Formula & Space group & System & Theory & E$_{vac}$ − E$_{VBM}$ [eV] & observed \\
\hline
2H-stannic sulfide(0001) surface & No. 164 & - & rev-vdW-DF2 & 6.87 & SnS2 (P-3m1): ionisation energy 6.44 eV (single crystal, 300 K, slight surface contamination, possible band bending, XPS) \\
CdGeI(0001) surface & No. 164 & - & r2SCAN+D4 & 4.98 & - \\
scandium oxysulphide(10$\bar{1}$0) surface & No. 194 & - & r²SCAN & 5.99 & - \\
TlF & P4/nmm & (001) surface & r2SCAN+rVV10 & 5.89 & - \\
AcAlN$_2$(001) surface & No. 129 & - & r2SCAN+rVV10 & 2.49 & - \\
lanthanum mononitride(010) surface & No. 44 & - & r²SCAN & 2.86 & - \\
Cl$_2$TaTe$_2$(001) surface & No. 2 & - & r2SCAN+rVV10 & 4.82 & - \\
BaCsInSe$_3$(010) surface & No. 63 & - & r2SCAN+rVV10 & 3.65 & - \\
K$_2$O$_4$Zn$_3$(110) surface & No. 15 & - & r2SCAN+rVV10 & 3.11 & - \\
HgN$_2$Ti(10$\bar{1}$0) surface & No. 194 & - & r²SCAN & 5.24 & - \\
O3-sodium cobalt oxide(10$\bar{1}$4) surface & No. 166 & non-spin-polarized & r2SCAN+rVV10 & 3.74 & - \\
post-perovskite sodium magnesium trifluoride(130) surface & - & - & r²SCAN & 7.34 & - \\